Q: What does PET-OMAD-S (machine-learned potential) give for In4PbGe3Te4 in Cm, no. 8 (remark: doubtful: it includes the strain energy of another functional's geometry)?
A: The formation energy referenced to the R-3m phases of InGeTe and InPbTe is -0.389 meV atom⁻¹.